Computed values

## Ru2Ni2Cu (space group I4/mmm), (110) surface, 5.5 Å film
r2SCAN results
average distance from each atom to its closest neighbor: 2.465 Å
slab thickness between the outermost nuclei: 3.616 Å
min. internuclear distance: 2.429 Å

## Cs2PtHgBr6 (cesium platinum mercury bromide) (space group I4/mmm), (100) surface, 15.6 Å film
SCAN+rVV10 results
valence band maximum below the vacuum level: 5.82 eV

## Ca6InO8 (calcium indium oxide) (space group Fm-3m), neutral krypton interstitial (Kr(i)), 30-atom cell, from the pure elements
BEEF-vdW results
remark: doubtful: it includes the strain energy of another functional's geometry
E_form: 2.37 eV

## K2SrThSe4 (space group P2/m), Cl substituting for Se (next to 3 K, 2 Sr and 1 Th), 1 in 16
HSE06 results
remark: doubtful: a hybrid seldom loses a moment, so this one has probably kept a false state from its start
theoretical largest energy gap near the Fermi level: 2.808 eV
theoretical E_gap (HOMO-LUMO): 0.000 eV
net spin magnetic moment per cell: 0.000 μB
max. atomic spin moment m_s: 0.000 μB

## Zr-Nb-Pd compound Zr4NbPd3 (space group P4/mmm), (110) surface, 7.2 Å film
PBEsol results
surface energy: 1.80 J m-2

## Cr4AuGeC2 (space group P-6m2)
PBEsol results
C33: 353.8 GPa
C44: 73.45 GPa
ν (Hill average): 0.325
isotropic aggregate V_P: 6.031 km s⁻¹
aggregate shear-wave velocity V_S: 3.074 km s⁻¹
elastic Debye temperature θ_D: 459.1 K

## CoTe (cobalt telluride) (space group P4/nmm), nanosheet, 4 layers
TASK results
theoretical E_g: 0.00 eV

## SrSnF6 (strontium tin fluoride) (space group P312)
SevenNet-l3i5+D3(BJ) (machine-learned potential) results
average volume per atom: 17.3 A^3/atom

## EuVO4 (europium vanadium oxide) (space group I4_1/a)
HSE06 results
max. atomic spin moment m_s: 5.971 μB

## Cu-Sn compound Cu3Sn, (111) slab, about 9 Å thick, with Al for the outermost Sn
LDA results
work function: 4.94 eV

## Zr2C (zirconium carbide) (space group P-3m1)
MACE-MPA-0 (machine-learned potential) results
C44: 42.36 GPa
ν (Hill average): 0.278
isotropic aggregate V_P: 5.547 km s⁻¹
aggregate shear-wave velocity V_S: 3.074 km s⁻¹
elastic Debye temperature θ_D: 394.4 K

## SnHg3Se4 (tin mercury selenide) (space group I-42m), (100) surface, 9.4 Å film
r2SCAN results
average distance from each atom to its closest neighbor: 2.552 Å
slab thickness between the outermost nuclei: 9.181 Å
min. internuclear distance: 2.459 Å

## TiCo (space group Pnma), (010) surface, 10.2 Å film
HSE06 results
density of electronic states g(E) within roughly 0.2 eV on either side of the Fermi level: 0.428 states/eV per atom

## MnNbO4 (manganese niobium oxide) (space group I-4m2), (100) surface, 3.9 Å film
AM05 results
electron affinity (EA): 5.21 eV

## Sc6SbSe5(010) (space group C2/m), 17.4 Å film
r2SCAN results
surface energy: 0.89 J m-2

## CdPdPt2O6 (cadmium palladium platinum oxide) (space group Cmmm), bismuth at the cadmium position (Bi(Cd)), 1 in 4
r2SCAN results
length of lattice vector a: 7.215 Å
cell parameter along the b axis: 10.28 Å
unit-cell parameter c: 3.216 Å
mean distance between the dopant and its 8 nearest neighbours: 2.448 Å
lattice volume change on a per-atom basis: 2.030 %

## Zr-Ir compound Zr3Ir (space group Pm-3n)
LDA results
density of electronic states g(E) within roughly 0.4 eV on either side of the Fermi level: 1.233 states/eV per atom

## Rb-Mg-Bi compound RbMgBi (space group P4/nmm), (100) surface, 7.4 Å film
WC results
valence band maximum below the vacuum level: 3.42 eV

## Sr2ZnO3 (strontium zinc oxide) (space group Immm), neutral zinc-site vacancy (V(Zn)), 30-atom cell
r2SCAN0 results
remark: doubtful
theoretical largest energy gap near the Fermi level: 1.999 eV

## ordered Mg0.25Cd0.75S0.75Te0.25 (space group Cm), antimony at the tellurium position (Sb(Te)) (next to 3 Cd and 1 Mg), 1 in 4
HSE06 results
remark: doubtful: a missing or small moment may come from starting with too little spin, or none
theoretical largest energy gap near the Fermi level: 0.527 eV
theoretical E_gap (HOMO-LUMO): 0.000 eV
net spin magnetic moment per cell: 0.000 μB
max. atomic spin moment m_s: 0.000 μB

## Ir-Zn compound Ir3Zn7 (space group P-1), nickel at the zinc position (Ni(Zn)) (site 4 of 4), 1 in 21
PET-OMat-S (machine-learned potential) results
substitution energy: -0.08 eV

## Li3SbO4(010) (space group P2/c), 12.2 Å film
HSE06 results
average distance from each atom to its closest neighbor: 1.960 Å
slab thickness between the outermost nuclei: 10.98 Å
min. internuclear distance: 1.861 Å

## B20 NiSi, beryllium at the nickel position (Be(Ni)), 1 in 16
HSE06 results
substitution energy: 2.46 eV

## TiPd3 (space group I4/mmm)
r2SCAN-L results
density of electronic states g(E) within roughly 0.2 eV on either side of the Fermi level: 0.511 states/eV per atom
Fermi-surface average of v_F: 3.612 10⁵ m/s